First-principles data

| formula | symmetry | case | method | result |
|---|---|---|---|---|
| As1 Br6 Cd1 Tl1 | P312 | - | DFT (PBEsol) | volume per atom 33.1 Å^3/atom |
| ordered Hf$_{0.5}$Ti$_{3.5}$CN | Pmm2 | point defect Si$_{C}$ (site 2 of 2), site fraction 1/8 | DFT-LDA | N(E) within ~0.4 eV of E$_F$ 0.607 states/eV per atom |